formula & symmetry & case & functional & remark & result \\
\hline
solid Rh(cod)(C5H6B) (C5H6B has SMILES B1C=CC=C[CH-]1) & - & molecular crystal, space group P21/c, 4 formula units per primitive cell, an ordered model of a disordered crystal & rev-vdW-DF2 & the crystal's bond lengths may be wrong, to judge by measurements & mass per unit volume 1.696 g/cm3; cell edge length parallel to the unique axis 13.137 angstrom \\
amorphous SiO_x (x = 1.5) in a supercell of composition Si$_{44}$O$_{66}$ & - & one H2 molecule, at one cell's bottleneck, in a ring of 6 Si and 6 O atoms, centred 2.23 Å from the nearest atom of the undisturbed glass, closest contact H to O 2.46 Å & transition-state theory on r2SCAN+rVV10 & not checked against measurements; the glass is a bond-switching model; uncertain by an order of magnitude or more; a real film may be far more permeable & log10 of that cell's dilute-gas permeability in mol/(m s Pa) at 25 °C -19.3; log10 of that cell's dilute-gas permeability in mol/(m s Pa) at 200 °C -16.9; log10 of that cell's dilute-gas permeability in mol/(m s Pa) at 400 °C -15.7; log10 of that cell's dilute-gas permeability in mol/(m s Pa) at 900 °C -14.3 \\
ordered Hf$_{0.5}$Zr$_{0.5}$O$_{2}$ & Cmmm, orthorhombic & C at an interstitial site & DD-RSH-CAM & - & minimum C–O interatomic distance in charge state +4 1.39 angstrom; minimum C–O interatomic distance in charge state 0 1.26 angstrom; minimum C–O interatomic distance in charge state -2 1.51 angstrom \\
gas-phase reaction Hf(NMe2)3(OH) → Hf(NMe2)3 + OH & - & - & ωB97M(2)//PBE0-D3(BJ) & not checked against measurements & bond dissociation enthalpy, ΔH_298 556.0 kJ/mol \\
gaseous AlH3(thf) & - & name: trihydrido(tetrahydrofuran)aluminium & PBE0-D3(BJ)//ωB97X-D3(BJ) & not checked against measurements; the ion is at best metastable; a dipole-bound anion wouldn't show in this basis & AEA (anion consists of loosely bound fragments) -0.28 eV \\
CO$_{2}$(ads) → CO(ads) + O(ads) on Si-terminated TaSi$_{2}$(10$\bar{1}$2) & - & - & harmonic transition-state theory on rev-vdW-DF2 & this method missed its lab check on barriers & log10 of the reactive sticking coefficient at 300 °C -1.1 \\
a-Ga-Zn-O (cation ratio Ga:Zn = 1:5) & - & Zn atom (neighbours O at 1.92, 1.95 and 1.96 Å; nearest metal Zn at 2.53 Å; 2.19 Å from the defect) with the most spin in its sphere at an O vacancy (charge +1; the missing O was bonded to 5 Zn; nearest metals Zn at 2.2 Å, Zn at 2.2 Å, Zn at 2.3 Å, Zn at 2.4 Å and Zn at 2.7 Å) & LAK on r2SCAN geometries & a learned potential made the glass; it may ionize in a larger cell; this form is never the stable one in HSE06 & s-projected atomic spin population (PAW sphere) 0.054 electrons; on-site p spin magnetisation within the PAW radius 0.050 electrons; d spin density integrated over the atom's PAW sphere 0.007 electrons \\
wurtzite gallium mononitride & P6$_{3}$mc, hexagonal & Ge-on-N substitution, in its lowest form at each charge & DD-r2SCAN & not checked against measurements & minimum principal component of the elastic dipole tensor, charge state +1, Fermi level at the valence band maximum (positive for expansion) 20.5 eV; elastic dipole tensor, middle principal component, q = +1, E$_{F}$ at VBM, positive if the defect expands the lattice 20.5 eV; highest elastic dipole principal value for the defect with charge +1, Fermi level at the top of the valence band (expansion positive) 27.6 eV \\
a-InGaZnO (In:Ga:Zn = 2:2:1) & - & Zn atom (with a share of the trapped electrons; neighbours O at 1.95, 2.05 and 2.42 Å; nearest metal In at 2.73 Å; 3.73 Å from the defect) at interstitial H (charge -1; as a hydroxyl; nearest metals Ga at 2.3 Å, Ga at 2.8 Å, In at 2.9 Å, Zn at 2.9 Å and In at 3.3 Å) & LAK ΔSCF on r2SCAN geometries & not checked against measurements; a learned potential made the glass; metals trap two of the electrons, and in HSE06 such forms are almost never as stable as charge +1; includes a lasting rearrangement of the glass; without the cell's charged background, about 0.2 eV higher per unit of positive charge & Zn 2p core-level binding energy shift relative to the Zn average in the defect-free film -0.32 eV \\
freestanding ZrO$_{2}$ membrane with (001) faces and 2 cation layers, derived from the centrosymmetric Pbcn polymorph & - & indexed on a 5.0 × 5.6 × 5.2 Å cell, bare & LDA on r2SCAN+rVV10 geometries & not checked against measurements & relative energy of the parent bulk polymorph, referenced to bulk monoclinic P21/c 198.1 meV per cation \\
amorphous In$_{2}$O$_{3}$ & - & In atom (bonded to 4 O and 1 H; to 5 O without the defect; 2.03 Å from the defect) at interstitial H (charge -1; as H on metal; nearest metals In at 2.0 Å, In at 2.0 Å, In at 2.6 Å, In at 2.8 Å and In at 3.4 Å) & HSE06 on r2SCAN geometries & such values missed their lab check, which had only other elements; a learned potential made the glass; usually not the lowest form at this charge & C_Q (e²qQ/h) of ¹¹⁵In 213 MHz \\
bare TiN(100) & - & reaction [C4H9O3P]H* + MoO2Cl2 → [C4H9O3P]MoOCl2(OH)* at a full inhibitor layer of butylphosphonic acid (bound by BuPO3H2 → PC4H10O3* + ½ H2; 5.6 per nm²), 1.78 nm² cell & r2SCAN+rVV10 & - & partial charge of the reacting H atom at the transition state from Bader analysis 0.61 e; partial charge of the reacting Mo atom at the transition state from Bader analysis 2.25 e \\
rock-salt yttrium(III) phosphide & Fm$\bar{3}$m, cubic & r2SCAN structure & r2SCAN+SOC + Boltzmann transport with a constant relaxation time & the same calculation in r2SCAN missed its lab check on Hall coefficients for a constant mean free path & ordinary R$_{H}$ (295 K, B → 0) -33.3 ×10⁻¹⁰ m³/C \\
reaction ZrCl2* → ZrCl* + Cl* on Si-terminated ZrSi2(021) (axes c < a < b) & - & - & rev-vdW-DF2 & this method missed its lab check; the barrier may be too low, as DFT didn't follow the whole path & E$_{TS}$ − E$_{IS}$, with the adsorbed reactant as initial state 0.86 eV \\
β-Si3N4(0001) with 6.0 NH2 and 6.0 NH per nm² & - & C atom (bonded to 3 H and C; one of 3 alike) of intact adsorbed GaEt3, coverage 0.67 per nm² & PBEsol ΔSCF on r2SCAN+rVV10 geometries & its lab check passed, but had no case like this & C 1s core-level binding energy (CLBE, from the surface's pre-adsorption vacuum level, aligned to one measured peak) 288.45 eV \\
a-InGaZnO (In:Ga:Zn = 1:1:4) & - & In atom (bonded to 6 O at 2.11 to 2.40 Å), defect-free, quenched sample 3 & LAK on r2SCAN geometries & such values missed their lab check, which had only other elements; a learned potential made the glass & C_Q (e²qQ/h) of ¹¹⁵In 237 MHz \\
BN (boron nitride) & F$\bar{4}$3m, cubic & nitrogen vacancies, charge +3, no free-carrier scattering, 1e20 defects/cm³ & PBEsol (partly with r2SCAN force constants) + T-matrix and Boltzmann transport & the same calculation in r2SCAN missed its lab check on dopants that give free carriers; the defect's scattering is probably a little low; a lower structure may have been missed; this charge state may not be the stable one & LTC at room temperature with a 20 nm boundary MFP 49.3 W/(m·K); LTC at room temperature with a 100 nm boundary MFP 107 W/(m·K); LTC at room temperature with a 1000 nm boundary MFP 196 W/(m·K) \\
a-InGaZnO (In:Ga:Zn = 1:1:2) & - & In atom (bonded to 6 O at 2.07 to 2.33 Å), defect-free, quenched sample 1 & r2SCAN with semicore states & such values missed their lab check, which had only other elements; a learned potential made the glass & C_Q (e²qQ/h) of ¹¹⁵In 205 MHz \\
[Ga(H$_{2}$O)$_{6}$]³⁺(aq) + CH$_{3}$O$_{3}$S⁻(aq) ⇌ [Ga(CH$_{3}$O$_{3}$S)(H$_{2}$O)$_{5}$]²⁺(aq) + H$_{2}$O & - & ligand, in any protonation state: methanesulfonate & PBE0-D3(BJ)/SMD//B3LYP-D4 with 12 explicit outer waters & the same calculation in ωB97M-V/SMD missed its lab check; the method's mean absolute error on like measurements is 2.2 log units & log10 K$_{assoc}$ at T = 25 °C 1.0 \\
4H-carborundum & - & O at an interstitial site, 4H polytype, charge +1, spin 1/2, about Cs symmetry, nucleus: C with 1 O at 1.39 Å and 2 Si at 1.81 Å, with the most spin & DD-PBE0 on HSE06 geometries & - & ¹³C isotropic hyperfine parameter a$_{iso}$ 66.1 MHz; dipolar part of the ¹³C hyperfine interaction, (A∥ − A$_{iso}$)/2 68.6 MHz; net spin within the atom's Voronoi cell 0.683 electrons \\
alpha-aluminum(III) oxide & R$\bar{3}$c, rhombohedral & Sn-on-Al substitution, charge 0, spin 1/2, about C3 symmetry, nucleus: O with 4 Al at 1.82 to 2.00 Å, 4.21 Å from the atom with the most spin, mean of 3 alike & HSE06 hybrid DFT & this charge is never the stable one & principal component of A(¹⁷O) with the smallest absolute value -6.31 MHz; ¹⁷O principal hyperfine coupling constant (middle by magnitude) -6.37 MHz; largest-magnitude principal value of the ¹⁷O hyperfine tensor -9.07 MHz; core-polarization contribution to the ¹⁷O isotropic hyperfine coupling constant 0.52 MHz \\
CO adsorbed on Si-terminated t-WSi$_{2}$(112) & - & - & detailed balance with unit sticking on optB88-vdW//rev-vdW-DF2 & the same calculation in rev-vdW-DF2 missed its lab check on binding energies & log10(k$_{des}$/s⁻¹) at 200 °C 7.9; log10(k$_{des}$/s⁻¹) at 300 °C 9.3; log10(k$_{des}$/s⁻¹) at 400 °C 10.2 \\
gaseous MoOI2 & - & name: diiodooxomolybdenum & ωB97X-D3(BJ) & - & zero-point vibrational energy 0.121 eV \\
diamond cubic elemental silicon & Fd$\bar{3}$m, cubic & Re at a substitutional site, net spin 1 μB at charge 0 and 0 μB at charge -1 & HSE06 hybrid DFT & from an extrapolated curve; such barriers missed their lab check, and real ones can be far lower & classical barrier to hole trapping by the defect in charge state -1, from configuration-coordinate curves 0.93 eV \\